GGA-PBEsol predicts that HInS2 (#160) has a reciprocal of the direction-averaged inverse hole effective mass of 0.922 m₀, a c11 of 78.06 GPa, a c12 of 36.41 GPa, a c13 of 13.12 GPa and a c33 of 57.11 GPa. r²SCAN-L gives Sr4AsBiO (I4mm) (remark: doubtful) a reciprocal of the direction-averaged inverse hole effective mass of 0.333 m₀.